First-principles data

Calculations on Hg4SSeTe2 in I-42m (+2.4% uniaxial strain along [110], other dimensions held) with PET-OMat-S+D3(BJ) (machine-learned potential) (remark: without LO-TO splitting) yield a highest zone-center phonon of 217 cm-1.
With PET-OMat-S (machine-learned potential), we obtain for the Zn-Cu-Ga-Al compound ZnCuGaAl in Cmme (remark: doubtful: it relaxed to a cell whose proportions differ from the given one's by over 8%; without LO-TO splitting) a highest zone-center phonon of 328 cm-1.
With PET-OMat-S (machine-learned potential), we obtain for Na2SnAs2 (sodium tin arsenide) in P-3m1 (remark: without LO-TO splitting) a highest zone-center phonon of 183 cm-1.
Calculations on HfMo2SiC4 in P3m1 with SevenNet-l3i5 (machine-learned potential) (remark: doubtful: it relaxed to a cell whose proportions differ from the given one's by over 8%; without LO-TO splitting) yield a highest zone-center phonon of 867 cm-1.